Computed values

| formula | case | functional | remark | result |
|---|---|---|---|---|
| hydroxylated wurtzite ZnO(0001), with 5.6 bridging OH per nm² | surface Zn atom (bonded to 5 O; 1.1 Å below the adsorbate-free surface's top heavy atom; one of 2 alike) beside intact adsorbed SiMe3(NMe2), coverage 0.92 per nm² | HSE06 ΔSCF on r2SCAN+rVV10 geometries | its lab check passed, but had no case like this; the slab has an unscreened polarization field; the slab's own field lowers the top's lines by roughly 0.2 eV against the substrate's; a bond of the surface opens | XPS chemical shift of Zn 2p3/2 from the substrate component 0.22 eV |
| bare cubic TaN(100), distorted | Zn atom (bonded to 2 C, and to N and 2 Ta of the surface) of intact adsorbed ZnEt2, coverage 0.65 per nm² | PBEsol ΔSCF on r2SCAN+rVV10 geometries | not checked against measurements; the thin slab distorts; the surface is metastable, as it has a lower form; the slab is probably too thin, so it may be 0.4 eV off | work-function-corrected Zn 2p3/2 core-level shift relative to Zn bonded to 2 C in gaseous ZnEt2 (adsorbate-free surface Φ added) -2.55 eV |